Calculated properties

Compound, Symmetry, System, Theory, Result
YCo3Sn2, P6/mmm, -, DFT-r2SCAN, bulk elastic modulus 113 GPa
Sc4RuAg, P4/mmm, 99Ru Mössbauer spectrum, DFT-r2SCAN, Ru isomer shift relative to Ru metal -0.04 mm/s; quadrupole coupling eQV_zz at the Ru site 0.44 mm/s; EFG V_zz (Ru) 5.69 ×10²¹ V/m²; η_Q(Ru) 0.00
La5Ni2Zn, I4/mcm, -, DFT-r2SCAN, saturation magnetization 0.055 T; spin polarization ratio at the Fermi level -27 %
Mg4ZrZn5, P4/mmm, -, DFT-r2SCAN, "ε″ (interband, 3 eV) 12; ε″ (interband, 5 eV) 2.6"
ordered CuTe0.5Se0.5, R3m, -, DFT-r2SCAN, computed SOC-corrected band gap 0.00 eV
γ-SeO2, -, -, r2SCAN+rVV10, ratio of bulk to shear moduli (K/G) 1.83; longitudinal speed of sound 3.51 km s⁻¹; shear sound velocity 1.97 km s⁻¹; average elastic wave velocity v_m 2.19 km s⁻¹; Debye temperature T_D 272 K; theoretical minimum κ_L 0.72 W/(m K)
In8Bi, I4/mmm, -, DFT-r2SCAN, volume-normalized absorption cross section of a small nanosphere in water (400–700 nm) 5.6 μm²/μm³; volume-normalized absorption cross section of a small nanosphere in water (700–1350 nm) 1.5 μm²/μm³
BaYAgS3, P21/m, -, r2SCAN+rVV10, hole effective mass along [010] 0.48 m0; m* of holes at 9° from the normal to (100) 3.2 m0; effective mass of holes at 9° to the c-axis 11 m0